## HfRh (Pm-3m), (100)-oriented surface, outermost layer half a plane of Rh, subsurface Hf
r2SCAN results
E_surf: 2.07 J m⁻²

## NbO7Pr3 (Cmcm), (001)-oriented surface, outermost layer half a plane of PrNb, subsurface 2 O
r2SCAN results
E_surf: 1.20 J m⁻²

## Ca5InZn2 (I4/mcm), (001)-oriented surface, outermost layer half a plane of In, subsurface 2 Ca
r2SCAN results
E_surf: 0.70 J m⁻²

## LiSrBi (Pnma), (100) surface, ending in half a plane of Sr over Li, Bi, Bi, Li, 2 Sr and Li
r²SCAN+rVV10 results
E_surf: 0.79 J m⁻²